Compound  Space group  measured  Theory  Result
BaCu3O4  Cmmm  -  r²SCAN  calculated density 5.45 g/cm^3; energy relative to competing phases 11 meV/atom; E_coh 4.44 eV atom⁻¹
MgCa₃Te₄  R3̄m  -  r²SCAN  calculated density 4.40 g/cm^3; energy relative to competing phases 31 meV/atom; E_coh 3.81 eV atom⁻¹
Au₇NaRb₂  Cmmm  -  r²SCAN  calculated density 9.82 g/cm^3; energy relative to competing phases 48 meV/atom; E_coh 2.93 eV atom⁻¹; total DOS at the Fermi energy 0.24 per eV per atom
YSb3Se6  P21/m  -  r2SCAN+rVV10  calculated density 5.73 g/cm^3; energy relative to competing phases 46 meV/atom; E_coh 3.61 eV atom⁻¹
Ruddlesden–Popper Ti₃Sr₄O₁₀  -  -  r²SCAN  calculated density 5.06 g/cm^3; energy relative to competing phases -1 meV/atom; E_coh 6.32 eV atom⁻¹
cubic Sc2O3  Ia-3  density = 3.86 g/cm³ (cubic, 293 K), cohesive energy = 7.07 eV per atom (heats of formation)  r²SCAN  calculated density 3.85 g/cm^3; energy relative to competing phases -312 meV/atom; E_coh 7.17 eV atom⁻¹
PtLi₈O₆  R3̄  -  r²SCAN  calculated density 4.59 g/cm^3; energy relative to competing phases -9 meV/atom; E_coh 4.15 eV atom⁻¹
BiNiCe  F4̄3m  -  r²SCAN  calculated density 9.32 g/cm^3; energy relative to competing phases 71 meV/atom; E_coh 4.36 eV atom⁻¹
CsK2Sb  Fm-3m  -  r2SCAN+rVV10  calculated density 3.54 g/cm^3; energy relative to competing phases -33 meV/atom; E_coh 1.95 eV atom⁻¹
InFe₂O₄  C2/m  -  r²SCAN  calculated density 5.85 g/cm^3; energy relative to competing phases 42 meV/atom; E_coh 4.94 eV atom⁻¹
ZnFe₆  R3̄m  -  r²SCAN  calculated density 7.98 g/cm^3; energy relative to competing phases 21 meV/atom; E_coh 4.19 eV atom⁻¹; total DOS at the Fermi energy 0.58 per eV per atom
Fe7Rh  Im-3m  -  r²SCAN  calculated density 8.43 g/cm^3; energy relative to competing phases 7 meV/atom; E_coh 4.84 eV atom⁻¹; total DOS at the Fermi energy 0.75 per eV per atom
monoclinic Mg₂B₂O₅  -  density = 2.91 g/cm³ (suanite, calculated from X-ray cell)  r²SCAN  calculated density 2.91 g/cm^3; energy relative to competing phases -15 meV/atom; E_coh 6.18 eV atom⁻¹
Mn₃Mo₃B₄  Amm2  -  r²SCAN  calculated density 8.02 g/cm^3; energy relative to competing phases 25 meV/atom; E_coh 5.58 eV atom⁻¹; total DOS at the Fermi energy 0.31 per eV per atom
Cu₃Zr₃O  Fd3̄m  -  r²SCAN  calculated density 7.71 g/cm^3; energy relative to competing phases 52 meV/atom; E_coh 5.43 eV atom⁻¹; total DOS at the Fermi energy 0.74 per eV per atom
HgZnTeS  R3m  -  r2SCAN+rVV10  calculated density 6.62 g/cm^3; energy relative to competing phases 153 meV/atom; E_coh 2.42 eV atom⁻¹
α-MgCl₂  -  density = 2.325 g/cm³ (chloromagnesite), cohesive energy = 246.88 kcal/mol (single crystal, atomization enthalpy at 298.15 K)  r²SCAN  calculated density 2.26 g/cm^3; energy relative to competing phases -1439 meV/atom; E_coh 3.60 eV atom⁻¹
GaMnB  Cmmm  -  r²SCAN  calculated density 6.43 g/cm^3; energy relative to competing phases 86 meV/atom; total DOS at the Fermi energy 0.27 per eV per atom
MnCo3Ga4  P4/mmm  -  r²SCAN  calculated density 8.69 g/cm^3; energy relative to competing phases 41 meV/atom; E_coh 3.76 eV atom⁻¹; total DOS at the Fermi energy 0.37 per eV per atom
CoNi4  I4/mmm  -  r²SCAN  calculated density 9.26 g/cm^3; energy relative to competing phases 8 meV/atom; E_coh 4.67 eV atom⁻¹; total DOS at the Fermi energy 1.03 per eV per atom
GaPdSc  Pnma  -  r²SCAN  calculated density 7.10 g/cm^3; energy relative to competing phases -45 meV/atom; E_coh 4.55 eV atom⁻¹; total DOS at the Fermi energy 0.45 per eV per atom
NaSb₃O₄I₂  Amm2  -  r²SCAN  calculated density 5.85 g/cm^3; energy relative to competing phases 56 meV/atom; E_coh 3.51 eV atom⁻¹
MgCu₂SiTeSe₃  Cm  -  r²SCAN  calculated density 4.85 g/cm^3; energy relative to competing phases 49 meV/atom; E_coh 3.56 eV atom⁻¹
VTiLiO₄  P4₃22  -  r2SCAN+U  calculated density 3.85 g/cm^3; energy relative to competing phases -6 meV/atom
As₂S₅  Fdd2  -  r²SCAN  calculated density 2.43 g/cm^3; energy relative to competing phases 47 meV/atom; E_coh 3.00 eV atom⁻¹
AlSb2S4Br  C2/m  -  r2SCAN+rVV10  calculated density 4.31 g/cm^3; energy relative to competing phases 28 meV/atom; E_coh 3.56 eV atom⁻¹
Mo₃RbSe₃  P6₃/m  -  r²SCAN  calculated density 5.87 g/cm^3; energy relative to competing phases -83 meV/atom; E_coh 4.46 eV atom⁻¹
AlCo₂  P4/mmm  -  r²SCAN  calculated density 7.06 g/cm^3; energy relative to competing phases 40 meV/atom; E_coh 4.67 eV atom⁻¹; total DOS at the Fermi energy 0.54 per eV per atom
Sn₂Ca₃O₇  Cmcm  -  r²SCAN  calculated density 4.95 g/cm^3; energy relative to competing phases 58 meV/atom; E_coh 5.30 eV atom⁻¹
Ga₂Ag₂TeS₃  C2  -  r²SCAN  calculated density 5.10 g/cm^3; energy relative to competing phases 25 meV/atom; E_coh 3.34 eV atom⁻¹
CaGeTe₂  Pm  -  r²SCAN  calculated density 4.89 g/cm^3; energy relative to competing phases 46 meV/atom; E_coh 3.58 eV atom⁻¹
CoMnB₃  Cmcm  -  r²SCAN  calculated density 6.31 g/cm^3; energy relative to competing phases 28 meV/atom; E_coh 5.60 eV atom⁻¹; total DOS at the Fermi energy 0.30 per eV per atom